Calculated properties

## Si dangling bond (backed by two O and one Si) with added Br near the interface of SiO2 on Si0.75Ge0.25(110) strained to Si, 1.4 Å into the amorphous SiO2 from interface 1
HSE06 results
remark: one site in one model; the site was built around H, so may be tight; a lower structure may be missing; not checked against measurements
final-minus-initial energy of the passivation reaction, exchanging atoms with molecular Br2, at EF = Ev + Eg/2 of Si0.75Ge0.25: -2.00 eV
HBr-based passivation reaction energy with 1/2 H2 by-product (negative if exothermic), Fermi energy at mid-gap of Si0.75Ge0.25: -1.45 eV